compound; space group; case; functional; remark; result
Sn6Se2S3; C2; -; PBEsol; -; E_f -0.3 eV atom⁻¹
CrPdAs; Pnma; (010)-oriented surface, film thickness 7.5 Å; r²SCAN+rVV10; -; "density of states within about 0.2 eV of the Fermi energy 0.510 states/eV per atom; spin polarization near E_F 18.40 %; maximum site-projected spin moment 3.589 Bohr magnetons"
TiCo2Ge; Fm-3m; (110)-oriented surface, film thickness 6.1 Å; PBEsol; -; total magnetic moment per atom 0.0 μ_B/atom
Mg3Ru; I4/mmm; (100)-oriented surface, film thickness 10.2 Å; PBEsol; doubtful: the cell's symmetry or starting geometry may have kept it from a lower structure; work function φ 3.8 eV
CoTi2Si2; P4/mbm; -; PBEsol; -; "c33 292.3 GPa; c44 141.2 GPa; ν_H 0.225; v_L (polycrystal) 8.100 km s⁻¹; v_t (polycrystal) 4.824 km s⁻¹; θ_D from the mean sound velocity 668.9 K"
Be12Nb; I4/mmm; Nb_{Be}× center (12-fold site), 52-atom supercell, Nb-rich conditions; HSE06; doubtful: it includes the strain energy of another functional's geometry; defect formation enthalpy ΔH_f 3.8 eV
NbMoSeTe3; P3m1; Sb_{Nb} center, 1-in-4 replacement; r²SCAN+rVV10; -; "unit-cell edge length a 3.608 Å; unit-cell edge length c 13.86 Å; mean distance between the dopant and its 6 nearest neighbours 2.872 Å; relative variation of the volume per atom 2.626 %"
Sc2HfIr3; P4/mmm; (110) surface, 6.6 Å film; PBEsol; doubtful; density of states within about 0.2 eV of the Fermi energy 0.668 states/eV per atom